DFT results

formula & system & theory & length of the Al-C bond before it breaks [Å] \\
\hline
otherwise bare AlSb(110) & reaction CH3* → CH3(g) (desorption of a radical) at a surface Al atom, with a bare neighbouring Sb atom, 1.61 nm² surface cell & r2SCAN+rVV10 & 1.96 \\